Simulation summary

The etch step (*O)3ZrF + H2O(g) → (*O)2ZrF(OH)···*OH (H2O adding across the Zr-O back bond; Zr in place of the reacting Si atom) on α-cristobalite SiO2(101) with 4.9 single silanols per nm² (1.63 nm² cell) was studied in HSE06-D3(BJ)//r2SCAN+rVV10 with a CCSD(T) cluster correction (remark: r2SCAN+rVV10 missed its lab check on barriers), where its energy barrier from the adsorbed reactants to the transition state equals 0.95 eV, its relative TS energy (separated reactants = 0) equals -0.11 eV and its reverse activation barrier equals 0.20 eV.
the Mo monomer on a monolayer of Co strained pseudomorphically to Cu(100) was studied in PBEsol (remark: the adatom is metastable, as it's lower once it enters or rearranges the surface; the added element's arrangement is assumed), where its d(ad–Co), shortest, most stable site equals 2.25 Å, its vertical adatom height in the most favourable adsorption site, referenced to the clean surface's outermost atom equals 1.18 Å, its Bader partial charge at the energetically preferred site equals 0.41 e and its magnitude of the adatom's Hirshfeld magnetic moment (spin only) at the lowest-energy site equals 0.61 Bohr magnetons.
The band of the bend of OH bonded to two Hf (mixed with the skeletal bend at OH bonded to two Hf; symmetric Hf-O stretch of OH bonded to two Hf; the 5th highest in wavenumber of 5 such; 2 modes per cell) at the reacting site after the step O-H* + HfBr4 → O-HfBr3* + HBr on hydroxylated (-111) surface of monoclinic HfO2 with 2.3 terminal OH/nm² and 2.3 bridging OH/nm² (1.3 nm² cell) was studied in r2SCAN+rVV10 (remark: not checked against measurements; the product may have lower forms; less sure, as it couples to atoms that were held), where its IR intensity per cell with the field normal to the surface equals 13 km/mol.
Within harmonic transition-state theory on RPBE//rev-vdW-DF2, the reaction Al(CH3CH(CH2)CH3)3Cl* + Ti(CH3)Cl2* → Al(CH3CH(CH2)CH3)2Cl* + Ti(CH3CH(CH2)CH3)(CH3)Cl2* on Al-terminated γ-TiAl(110) is found to have a base-10 logarithm of the per-site reverse rate constant in s⁻¹ at 300 °C and unit coverages of 1.1.